Calculated properties

According to GW (G0W0 from r²SCAN), triclinic Lu₃O₇Ta (space group P1̄) has a calculated minimum direct band gap of 5.76 eV, a Z factor at the valence band edge of 0.78, a CBM quasiparticle weight Z of 0.81, a calculated band-gap energy (incl. SOC) of 5.57 eV and a calculated smallest same-k valence-to-conduction gap with SOC of 5.57 eV.
According to HSE06, monoclinic Ag₂F₆Zn (space group P2₁/c) has a calculated minimum direct band gap of 2.83 eV.
At the GW (G0W0 from r²SCAN) level, rhombohedral CaF₆Mo (space group R3̄) shows a calculated minimum direct band gap of 4.13 eV, a calculated band-gap energy (incl. SOC) of 3.93 eV, a magnitude of the valence-band-edge exchange splitting of 4.53 eV, a magnitude of the conduction-band-edge exchange splitting of 0.86 eV, a Z factor at the valence band edge of 0.78 and a CBM quasiparticle weight Z of 0.79.
According to HSE06, CdGaAlSe4 (space group I-4) has a calculated minimum direct band gap of 2.67 eV, a calculated band-gap energy (incl. SOC) of 2.52 eV and a calculated smallest same-k valence-to-conduction gap with SOC of 2.52 eV.
At the HSE06 level, Na3As-type Rb₃Sb shows a calculated minimum direct band gap of 0.77 eV, a calculated band-gap energy (incl. SOC) of 0.59 eV and a calculated smallest same-k valence-to-conduction gap with SOC of 0.65 eV. Experiment gives Rb3Sb (cubic) a band gap of 1.0 eV (p-type). Experiment gives Rb3Sb (β, Fm-3m) a band gap of 1.0 eV.
At the HSE06 level, Zn4FeSe5 (space group Cm) shows a calculated minimum direct band gap of 2.63 eV.
According to r²SCAN+rVV10, FrSnS3 (space group P-1) has a calculated minimum direct band gap of 2.16 eV, a calculated band-gap energy (incl. SOC) of 2.05 eV and a calculated smallest same-k valence-to-conduction gap with SOC of 2.16 eV.
At the HSE06 level, Cs3Rb3CdBr8 (space group R-3m) shows a calculated minimum direct band gap of 4.60 eV, a calculated band-gap energy (incl. SOC) of 4.44 eV and a calculated smallest same-k valence-to-conduction gap with SOC of 4.53 eV.
According to HSE06, RbCuCo2Br8 (space group P-3) has a calculated minimum direct band gap of 0.57 eV.
At the HSE06 level, monoclinic CoF₆Np (space group C2/m) shows a calculated minimum direct band gap of 3.73 eV.
According to HSE06, monoclinic AlCsP₂S₇ (space group C2) has a calculated minimum direct band gap of 3.71 eV and a calculated band-gap energy (incl. SOC) of 3.69 eV.
At the HSE06 level, rhombohedral NaS₆Sm₂U (space group R3) (remark: 4f levels left out) shows a calculated minimum direct band gap of 2.86 eV.
According to HSE06, MnGa2SeS3 (space group P1) has a calculated minimum direct band gap of 3.25 eV.
At the HSE06 level, orthorhombic CaCl₅Cs₂Li (space group Cmc2₁) shows a calculated minimum direct band gap of 6.45 eV and a calculated band-gap energy (incl. SOC) of 6.43 eV.
According to HSE06, FrBi4F13 (space group I-4) has a calculated minimum direct band gap of 6.65 eV, a calculated band-gap energy (incl. SOC) of 5.69 eV and a calculated smallest same-k valence-to-conduction gap with SOC of 5.87 eV.
According to HSE06, monoclinic Ag₂K₂NpSe₄ (space group C2/m) has a calculated minimum direct band gap of 1.54 eV.